Simulation summary

We ran HSE06 on TmBO₃ (thulium borate) (C2/c, No. 15) (remark: 4f levels left out) and found that its theoretical energy gap is 7.55 eV.

When BaBiO2I (I41/amd) is calculated with r²SCAN with the gap of HSE06, with independent particles, the Im(ñ) of the film at 193 nm is 1.43 and the 193 nm refractive index (RI) of the film is 2.69.

When Bi3S4Cl (C2/m) is calculated with r2SCAN (remark: without LO-TO splitting), the highest optical phonon frequency at Γ is 295 cm⁻¹.

When NiTa₂O₆ (nickel tantalate) (Pbcn, No. 60) is calculated with HSE06, on the structure from r²SCAN+U, of the electrons alone, at long wavelengths, the n_max − n_min is 0.075 and the refr. index is 2.129.

We ran r2SCAN on LaIrO3 (Pnma) and found that its ΔHf is -2.23 eV/atom.

We ran r²SCAN+DMFT at 600 K with a fixed double counting, paramagnetic, with an assumed rate for phonons on Fe₃Al (triiron aluminide) (Fm3̄m, No. 225) (double counting: fixed, bands: r2scan, kelvin: 600) and found that its electrical resistivity at 600 K from dynamical mean-field theory is 201 μΩ-cm and its paramagnetic DMFT Seebeck coefficient at 600 K is -26 μV K⁻¹.

We ran PBEsol on Sn₂CuSbTe₄ (R3m, No. 160) (carriers: holes, per-atom: 0.05) and found that its critical temperature for superconductivity with p-type doping of 0.05 holes per atom is 1.3 K, its critical temperature for superconductivity in anisotropic theory under p-type doping of 0.05 holes per atom is 1.6 K, its λ at 0.05 holes/atom is 0.56 and its logarithmic average phonon frequency ω_log at 0.05 holes per atom is 6.7 meV.

When Mo₄Hf₃S₁₄ (P312, No. 149) is calculated with r²SCAN+rVV10, the ΔHf is -1.33 eV/atom.

When AuAgNa₂O₄ (P2/m, No. 10) (temperature: 300) is calculated with Boltzmann equation in the hybrid HSE06, the orientationally averaged κph at T = 300 K from the BTE with HSE06 force constants is 12.44 W/(m·K), the HSE06 lattice thermal conductivity along the least conductive direction at 300 K is 2.50 W/(m·K), the lattice thermal conductivity anisotropy κ_max/κ_min at 300 K (HSE06) is 12.2, the mean relative phonon linewidth at 300 K (HSE06) is 2.8 % and the off-diagonal share of the lattice thermal conductivity at 300 K in an HSE06 BTE calculation is 2.43 %.

When Ni₃Co₂Ti₄ScLi₃Ge₅ (C2, No. 5) is calculated with Boltzmann transport at a constant relaxation time (r²SCAN's bands fitted to HSE06's, with spin-orbit coupling), the hole conductivity effective mass at p = 10²¹ cm⁻³ and 600 K is 1.91 m_e, the S (p-type, 10²¹ cm⁻³, 600 K, constant τ) is 189 μV K⁻¹, the ratio of the maximum n-type power factor along the best axis to the worst-axis power factor at the same carrier concentration and 600 K is 4.3, the p-type power factor anisotropy at 600 K (best-axis peak over worst-axis value at the same doping) is 1.2, the Nv*K* at 600 K for an electron density of 10²¹ cm⁻³ is 1.0 and the complexity factor Nv*K* for p-type doping of 10²¹ carriers/cm³ at 600 K is 3.5.

We ran Boltzmann equation in PET-MAD, on a structure that the potential relaxed and DFT didn't on TaAuAg₂Te₄ (P4̄2m, No. 111) (temperature: 300) and found that its MLIP-BTE ⟨κ_lat⟩ at 300 K is 1.16 W/(m·K), its κL along the highest-κL direction (BTE, MLIP, 300 K) is 1.41 W/(m·K), its MLIP-BTE phonon thermal conductivity at 300 K, minimised over all directions is 1.03 W/(m·K), its lattice thermal conductivity anisotropy ratio κ_max/κ_min at 300 K (BTE, machine-learned potential) is 1.37, its isotopically pure mean κL at 300 K (MLIP, BTE) is 1.16 W/(m·K) and its mean ratio of phonon linewidth to phonon frequency at 300 K from the Boltzmann equation with MLIP force constants is 3.55 %.

When TlPb2Mg2V3O12 (I41/acd) is calculated with r²SCAN+U, the ΔHf is -2.29 eV/atom.

We ran r2SCAN on Rh₂Co₃Fe₃ (P4/mmm, No. 123) and found that its shear modulus of elasticity is 98 GPa and its Young's modulus is 254 GPa.

When CsHf₆O₂C₃N₆F₁₅ (Cm, No. 8) is calculated with r²SCANh, the εs is 9.4.

We ran r2SCAN on Mg₆CBi₂ (Fm3̄m, No. 225) and found that its volume is 20.6 A^3/atom.

When Ta₂BiLaCa₄O₁₂(100) (P1, No. 1) is calculated with r2SCAN, the surface energy σ is 1.17 J/m2.